Relaxed structures from a DFT study of interstitial Zn at the As core of the 30° Shockley partial in AlAs (F-43m)

They can include metastable forms and reference structures, such as a clean host or a free molecule. Learned potentials proposed many of the starting structures, and made any amorphous part.

The defect in the dipole's cell (Al288As288Zn, charge +3, net moment 1 μB), relaxed in r2SCAN:
577
Lattice="21.4726 -19.6914 0.9582 20.3661 19.6914 -0.876 0 0 16.0645" pbc="T T T"
As 12.512 9.409 -0.373
Al 14.847 10.221 -0.259
Al 28.768 10.241 -0.308
As 17.217 6.142 -0.202
As 24.184 6.137 -0.162
Al 19.539 6.954 -0.167
Al 26.485 6.966 -0.216
As 19.512 9.411 -0.189
As 26.463 9.414 -0.228
Al 21.831 10.227 -0.181
As 14.871 12.694 -0.244
As 21.834 12.685 -0.154
Al 17.207 13.503 -0.168
Al 24.148 13.503 -0.179
As 21.945 2.857 -0.076
Al 17.287 3.687 -0.131
Al 24.243 3.685 -0.096
As 17.264 15.97 -0.089
As 24.173 15.961 -0.109
Al 19.603 16.803 -0.059
Al 15.234 0.416 0.043
As 12.982 -0.456 0.118
As 19.779 -0.415 0.062
Al 22.082 0.404 0.056
Al 19.909 -2.87 0.173
Al 13.014 -2.917 0.273
Al 26.91 -2.882 0.251
As 29.337 -6.967 0.393
As 31.684 -3.622 0.39
Al 10.743 -6.294 0.463
Al 31.664 -6.126 0.484
As 10.774 -3.881 0.475
As 8.404 -7.012 0.595
Al 6.109 -2.895 0.715
Al 34.047 -2.906 0.769
As 6.17 -0.425 0.859
Al 3.922 0.439 0.949
As 41.236 -0.422 1.049
As 34.309 -0.428 1.066
Al 38.948 0.423 1.093
As 4.236 2.883 1.197
Al 6.6 3.675 1.274
Al 34.603 3.795 1.427
As 6.654 6.138 1.373
Al 32.254 0.67 1.549
As 34.597 6.223 1.491
As 32.278 3.046 1.649
Al 9 6.92 1.555
Al 11.344 10.242 1.613
As 11.438 2.812 1.663
As 13.706 6.133 1.711
Al 29.951 7.011 1.669
As 29.944 9.45 1.681
As 9.569 -0.615 1.837
Al 13.761 3.672 1.787
Al 27.687 3.715 1.846
As 27.659 6.161 1.787
Al 16.036 6.951 1.791
Al 23.017 6.954 1.844
As 16.019 9.414 1.762
As 22.99 9.408 1.825
Al 18.347 10.226 1.816
Al 25.301 10.226 1.788
As 18.362 12.689 1.841
As 25.297 12.677 1.813
As 18.461 2.862 1.9
As 25.412 2.859 1.918
Al 20.773 3.681 1.918
As 20.706 6.135 1.85
Al 20.687 13.508 1.863
As 20.736 15.969 1.94
Al 23.059 16.804 1.924
As 16.319 -0.415 2.098
As 23.275 -0.423 2.07
As 30.198 -0.412 2.088
Al 11.759 0.393 2.052
Al 18.619 0.411 2.062
Al 25.57 0.409 2.056
As 18.756 -16.812 2.18
Al 21.082 -15.98 2.152
As 21.145 -13.522 2.236
As 21.088 -3.69 2.189
Al 16.444 -2.87 2.208
Al 23.402 -2.878 2.2
Al 16.55 -12.669 2.29
Al 23.472 -12.705 2.251
As 16.538 -10.223 2.323
As 23.494 -10.244 2.282
Al 18.856 -9.412 2.28
Al 25.823 -9.437 2.33
As 18.829 -6.958 2.266
As 25.818 -6.97 2.305
Al 14.186 -6.161 2.342
Al 21.146 -6.146 2.254
As 14.145 -3.705 2.297
As 28.115 -3.688 2.295
Al 28.145 -6.163 2.379
Al 9.557 -2.998 2.415
Al 30.445 -2.885 2.351
As 30.494 -10.29 2.472
Al 11.897 -9.445 2.455
As 11.886 -7.004 2.486
As 32.835 -6.962 2.523
Al 7.239 -6.204 2.615
Al 35.177 -6.18 2.714
As 7.251 -3.759 2.673
As 35.226 -3.701 2.787
Al 7.508 0.405 2.783
Al 37.584 -2.896 2.881
As 2.827 -0.423 2.958
Al 0.54 0.422 3.006
As 37.756 -0.427 3.076
Al 35.501 0.472 3.115
As 7.815 2.823 3.272
As 35.675 2.909 3.414
Al 33.444 7.011 3.526
Al 10.186 3.586 3.604
As 10.181 6.07 3.591
As 12.512 9.409 3.644
Al 31.082 3.806 3.683
As 31.122 6.23 3.666
Al 12.51 6.929 3.696
Al 28.776 10.248 3.702
As 14.949 2.855 3.832
As 17.212 6.135 3.814
Al 19.534 6.951 3.85
Al 26.489 6.972 3.8
As 19.513 9.41 3.826
As 26.469 9.421 3.786
Al 14.845 10.224 3.758
Al 21.832 10.228 3.835
As 14.866 12.698 3.775
Al 17.202 13.504 3.849
Al 24.16 13.511 3.835
As 21.948 2.858 3.937
As 28.845 2.894 3.864
Al 17.276 3.676 3.887
Al 24.245 3.686 3.919
As 24.189 6.139 3.852
As 21.843 12.689 3.861
As 17.254 15.971 3.928
As 24.21 15.973 3.905
Al 19.592 16.801 3.957
As 19.806 -0.418 4.067
As 26.734 -0.43 4.094
Al 15.102 0.408 4.072
Al 22.101 0.405 4.062
Al 28.993 0.461 4.066
As 22.219 -16.811 4.153
Al 17.636 -15.965 4.205
Al 24.556 -15.985 4.17
As 17.613 -3.694 4.213
As 24.586 -3.697 4.229
Al 19.918 -2.873 4.187
As 12.778 -0.432 4.165
As 17.676 -13.512 4.286
As 24.626 -13.526 4.26
Al 19.999 -12.693 4.252
Al 26.962 -12.72 4.33
As 26.992 -10.253 4.35
As 20.007 -10.236 4.285
Al 15.381 -9.419 4.343
Al 22.33 -9.424 4.286
As 15.357 -6.97 4.336
As 22.313 -6.965 4.27
Al 24.636 -6.16 4.3
Al 17.667 -6.148 4.275
Al 12.962 -2.884 4.291
Al 26.904 -2.888 4.273
As 13.071 -10.247 4.433
As 29.336 -6.967 4.411
As 31.684 -3.63 4.42
Al 29.327 -9.45 4.458
Al 10.696 -6.159 4.481
Al 31.664 -6.133 4.505
As 10.659 -3.685 4.491
As 8.398 -6.997 4.608
Al 6.166 -2.898 4.723
Al 34.045 -2.901 4.793
As 6.391 -0.434 4.832
Al 4.068 0.414 4.938
As 34.292 -0.419 5.091
As 41.194 -0.424 5.065
Al 38.909 0.426 5.115
As 4.26 2.87 5.206
Al 6.614 3.67 5.273
As 6.661 6.135 5.379
Al 34.599 3.793 5.46
As 34.595 6.222 5.519
Al 9.004 6.921 5.565
Al 11.345 10.243 5.63
Al 32.247 0.67 5.651
As 11.403 2.791 5.695
As 32.273 3.048 5.683
As 13.697 6.118 5.73
Al 29.947 7.015 5.691
As 29.942 9.453 5.694
Al 13.742 3.652 5.808
As 27.655 6.163 5.804
Al 16.029 6.942 5.807
As 16.017 9.407 5.775
As 22.99 9.406 5.84
Al 18.346 10.222 5.83
Al 25.3 10.223 5.803
As 25.294 12.674 5.832
As 18.464 2.861 5.912
As 25.405 2.858 5.936
Al 20.775 3.68 5.932
Al 27.679 3.718 5.873
As 20.707 6.134 5.864
Al 23.018 6.953 5.858
As 18.363 12.686 5.853
Al 20.688 13.507 5.874
As 20.74 15.969 5.946
Al 23.062 16.808 5.927
Al 18.627 0.41 6.049
As 16.332 -0.421 6.059
As 23.259 -0.425 6.09
As 30.181 -0.421 6.114
Al 25.549 0.408 6.081
As 18.747 -16.811 6.2
Al 21.076 -15.979 6.169
As 21.085 -3.692 6.209
Al 16.442 -2.875 6.209
Al 23.397 -2.881 6.218
Al 11.649 0.382 6.216
As 21.141 -13.522 6.253
Al 16.548 -12.67 6.311
Al 23.468 -12.702 6.267
As 16.537 -10.223 6.344
As 23.492 -10.242 6.297
Al 18.854 -9.413 6.298
Al 25.821 -9.437 6.348
As 18.827 -6.959 6.286
As 25.815 -6.972 6.323
Al 14.189 -6.165 6.344
Al 21.144 -6.149 6.272
As 14.144 -3.712 6.28
As 28.109 -3.692 6.316
Al 11.896 -9.447 6.443
As 11.886 -7.007 6.441
Al 28.143 -6.166 6.398
Al 30.439 -2.89 6.38
As 30.495 -10.29 6.487
As 32.835 -6.962 6.543
Al 7.236 -6.212 6.638
Al 9.54 -2.997 6.598
Al 35.174 -6.171 6.734
As 7.236 -3.769 6.718
As 35.218 -3.69 6.815
Al 37.578 -2.892 6.9
As 2.849 -0.417 6.914
Al 0.557 0.422 6.98
Al 7.385 0.428 6.953
As 9.563 -0.604 7.144
As 37.728 -0.423 7.105
Al 35.46 0.469 7.183
As 7.78 2.851 7.303
As 35.667 2.907 7.445
Al 33.435 7.027 7.549
Al 10.165 3.597 7.626
As 10.174 6.078 7.609
Al 31.081 3.804 7.721
As 31.117 6.233 7.685
Al 12.507 6.929 7.712
As 12.512 9.408 7.66
Al 28.767 10.241 7.717
As 14.967 2.856 7.845
As 17.217 6.14 7.829
Al 26.484 6.966 7.819
As 19.512 9.41 7.842
As 26.463 9.414 7.803
Al 14.847 10.221 7.771
As 14.872 12.693 7.784
As 28.84 2.895 7.88
Al 17.285 3.685 7.9
Al 24.242 3.684 7.939
As 24.184 6.136 7.869
Al 19.538 6.952 7.865
Al 21.831 10.226 7.851
As 21.834 12.684 7.877
Al 17.208 13.502 7.861
Al 24.148 13.503 7.851
As 17.266 15.968 7.936
As 24.172 15.961 7.923
As 21.944 2.856 7.954
Al 19.604 16.803 7.967
As 12.974 -0.457 8.139
As 19.777 -0.417 8.084
As 26.72 -0.428 8.106
Al 15.228 0.413 8.07
Al 22.079 0.403 8.08
Al 28.981 0.461 8.083
As 22.225 -16.812 8.161
Al 17.627 -15.968 8.226
Al 24.563 -15.987 8.175
As 17.599 -3.689 8.228
As 24.582 -3.699 8.245
Al 19.908 -2.871 8.202
As 17.675 -13.514 8.304
As 24.628 -13.528 8.269
Al 19.997 -12.695 8.27
Al 26.966 -12.728 8.341
As 20.008 -10.239 8.301
Al 22.329 -9.426 8.303
As 22.312 -6.967 8.286
Al 24.634 -6.16 8.316
Al 17.66 -6.144 8.292
Al 13.013 -2.916 8.303
Al 26.898 -2.885 8.291
As 26.994 -10.259 8.365
As 13.056 -10.222 8.449
Al 15.373 -9.413 8.36
As 15.346 -6.962 8.353
As 29.336 -6.969 8.429
As 31.685 -3.626 8.443
Al 29.327 -9.452 8.474
Al 10.742 -6.293 8.49
Al 31.663 -6.127 8.523
As 10.771 -3.88 8.489
As 8.403 -7.012 8.622
Al 6.108 -2.894 8.738
Al 34.042 -2.865 8.824
As 6.165 -0.425 8.891
Al 3.918 0.439 8.976
As 34.222 -0.389 9.15
As 41.241 -0.422 9.062
Al 38.953 0.422 9.109
As 4.234 2.883 9.23
Al 6.597 3.678 9.302
As 6.653 6.139 9.406
Al 34.574 3.789 9.487
As 34.594 6.221 9.532
Al 9 6.92 9.586
Al 11.345 10.241 9.646
As 11.438 2.818 9.695
As 32.257 3.05 9.707
As 13.707 6.133 9.743
Al 29.94 7.031 9.704
As 29.939 9.465 9.711
Al 13.765 3.673 9.817
As 27.656 6.16 9.822
Al 16.037 6.95 9.822
As 16.02 9.413 9.791
Al 18.348 10.225 9.847
Al 25.302 10.226 9.819
As 25.296 12.679 9.845
As 9.568 -0.603 9.869
As 18.463 2.862 9.931
Al 27.688 3.711 9.899
As 20.707 6.136 9.882
Al 23.019 6.954 9.876
As 22.991 9.409 9.857
As 18.362 12.688 9.871
Al 20.686 13.507 9.893
As 25.408 2.86 9.954
Al 20.774 3.681 9.951
As 20.733 15.968 9.969
Al 23.054 16.805 9.953
As 16.329 -0.417 10.12
As 23.254 -0.425 10.102
As 30.122 -0.429 10.11
Al 11.788 0.409 10.078
Al 18.628 0.411 10.091
Al 25.543 0.408 10.094
Al 32.259 0.68 10.144
As 18.757 -16.814 10.21
Al 21.082 -15.98 10.181
As 21.083 -3.692 10.22
Al 16.45 -2.872 10.239
Al 23.395 -2.88 10.233
As 21.144 -13.523 10.267
Al 16.545 -12.67 10.326
Al 23.471 -12.707 10.281
As 23.492 -10.246 10.313
Al 18.854 -9.413 10.312
As 18.827 -6.96 10.298
As 25.812 -6.975 10.338
Al 21.143 -6.148 10.286
As 14.15 -3.706 10.325
As 28.099 -3.698 10.331
As 16.537 -10.224 10.355
Al 25.82 -9.44 10.362
Al 14.191 -6.162 10.374
Al 28.138 -6.168 10.413
Al 9.554 -3.032 10.428
Al 30.422 -2.878 10.39
As 30.494 -10.29 10.505
Al 11.898 -9.445 10.487
As 11.89 -7.004 10.511
As 32.838 -6.964 10.556
Al 7.239 -6.206 10.644
Al 35.181 -6.181 10.742
As 7.244 -3.755 10.707
As 35.238 -3.707 10.812
Al 7.472 0.416 10.827
Al 37.596 -2.898 10.91
As 2.815 -0.422 10.979
Al 0.533 0.423 11.027
As 37.806 -0.436 11.1
Al 35.542 0.421 11.142
As 7.81 2.827 11.306
As 35.684 2.878 11.443
Al 10.185 3.587 11.636
As 10.18 6.07 11.624
Al 33.438 7.02 11.561
Al 31.1 3.859 11.724
As 31.107 6.275 11.701
Al 12.511 6.928 11.729
As 12.513 9.406 11.676
Al 28.774 10.252 11.736
As 17.214 6.137 11.846
Al 26.489 6.973 11.833
As 26.468 9.423 11.819
Al 14.846 10.22 11.788
As 14.869 12.691 11.802
As 14.954 2.858 11.865
As 28.868 2.882 11.896
Al 17.282 3.679 11.919
As 24.188 6.14 11.886
Al 19.536 6.952 11.882
As 19.513 9.411 11.859
Al 21.833 10.229 11.867
As 21.841 12.69 11.893
Al 17.204 13.5 11.881
Al 24.158 13.511 11.868
As 24.201 15.973 11.938
As 21.948 2.859 11.971
Al 24.245 3.687 11.954
As 17.259 15.965 11.959
Al 19.594 16.8 11.989
As 19.805 -0.418 12.102
As 26.694 -0.43 12.13
Al 15.147 0.415 12.105
Al 22.099 0.406 12.1
Al 28.96 0.425 12.103
As 22.218 -16.81 12.182
Al 17.63 -15.971 12.234
Al 24.553 -15.982 12.2
As 17.615 -3.694 12.246
Al 19.92 -2.872 12.221
As 12.817 -0.427 12.197
As 17.677 -13.516 12.317
As 24.625 -13.524 12.291
Al 19.998 -12.695 12.284
As 20.006 -10.238 12.317
Al 22.329 -9.426 12.318
As 22.31 -6.967 12.302
Al 24.632 -6.161 12.332
Al 17.67 -6.147 12.308
As 24.577 -3.701 12.262
Al 12.984 -2.89 12.324
Al 26.893 -2.885 12.307
Al 26.961 -12.718 12.362
As 26.993 -10.251 12.382
Al 15.383 -9.417 12.375
As 15.36 -6.968 12.368
As 29.34 -6.965 12.442
As 31.698 -3.621 12.443
As 13.073 -10.24 12.466
Al 29.328 -9.447 12.49
Al 10.703 -6.188 12.514
Al 31.668 -6.123 12.533
As 10.671 -3.698 12.521
Zn 9.691 -0.731 12.507
As 8.396 -6.992 12.641
Al 6.153 -2.896 12.756
Al 34.068 -2.893 12.814
As 6.336 -0.425 12.868
Al 4.019 0.421 12.975
As 34.374 -0.438 13.137
As 41.213 -0.426 13.097
Al 38.937 0.424 13.141
Al 32.236 0.68 13.122
As 4.251 2.873 13.24
Al 6.607 3.672 13.308
As 6.658 6.135 13.412
Al 34.593 3.787 13.469
As 34.6 6.219 13.544
Al 9.002 6.92 13.598
As 11.411 2.803 13.728
As 32.286 3.029 13.681
Al 29.941 7.032 13.726
As 29.939 9.466 13.732
Al 11.344 10.243 13.661
Al 13.754 3.658 13.844
As 13.699 6.121 13.763
As 27.656 6.161 13.836
Al 16.032 6.944 13.84
As 16.018 9.408 13.808
Al 25.301 10.224 13.836
As 18.466 2.863 13.946
Al 27.691 3.712 13.888
As 20.708 6.136 13.898
Al 23.019 6.954 13.891
As 22.99 9.408 13.873
Al 18.347 10.223 13.863
As 18.362 12.686 13.888
As 25.293 12.675 13.865
Al 20.687 13.507 13.909
As 25.411 2.861 13.97
Al 20.777 3.682 13.966
As 20.736 15.969 13.982
Al 23.057 16.808 13.964
As 16.344 -0.421 14.101
As 23.256 -0.424 14.133
As 30.261 -0.381 14.098
Al 18.637 0.412 14.088
Al 25.546 0.409 14.123
As 18.753 -16.811 14.227
Al 21.077 -15.977 14.2
As 21.085 -3.691 14.243
Al 16.45 -2.875 14.243
As 21.143 -13.52 14.284
Al 16.549 -12.669 14.339
Al 23.469 -12.699 14.299
As 23.494 -10.239 14.329
Al 18.856 -9.412 14.331
As 18.828 -6.958 14.32
Al 21.145 -6.148 14.305
As 14.15 -3.712 14.317
As 28.12 -3.682 14.34
Al 23.397 -2.879 14.253
Al 11.696 0.411 14.262
As 16.539 -10.222 14.376
Al 25.823 -9.433 14.38
As 25.819 -6.967 14.354
Al 14.194 -6.167 14.377
Al 28.147 -6.157 14.426
Al 30.443 -2.846 14.381
As 30.495 -10.29 14.519
Al 11.898 -9.447 14.477
As 11.892 -7.008 14.481
As 32.836 -6.962 14.571
Al 9.54 -3.032 14.65
Al 7.235 -6.214 14.675
As 7.229 -3.767 14.75
Al 35.179 -6.182 14.761
As 35.233 -3.706 14.835
Al 37.589 -2.893 14.932
As 2.835 -0.418 14.962
Al 0.547 0.423 15.025
Al 7.358 0.439 14.978
As 37.774 -0.427 15.135
As 9.562 -0.598 15.165
Al 35.516 0.469 15.167
As 7.783 2.853 15.332
As 35.68 2.906 15.455
As 10.174 6.078 15.641
Al 33.439 7.028 15.569
Al 10.171 3.598 15.668
Al 31.099 3.798 15.7
As 31.124 6.228 15.707
Al 12.508 6.931 15.746
As 14.97 2.858 15.88
As 28.856 2.898 15.904
As 26.761 -0.423 16.134
Al 29.031 0.463 16.068
As 22.222 -16.811 16.195
Al 24.559 -15.984 16.211
Al 17.636 -15.966 16.252
As 17.679 -13.512 16.333
As 24.627 -13.525 16.302
Al 20 -12.693 16.301
As 20.01 -10.236 16.334
Al 22.332 -9.423 16.336
As 22.317 -6.963 16.318
Al 24.639 -6.156 16.347
Al 17.661 -6.144 16.326
As 17.601 -3.688 16.265
As 24.591 -3.693 16.277
Al 26.966 -12.726 16.375
As 26.994 -10.257 16.397
Al 15.375 -9.412 16.391
As 15.347 -6.961 16.388
As 13.058 -10.222 16.482
Al 29.328 -9.45 16.505
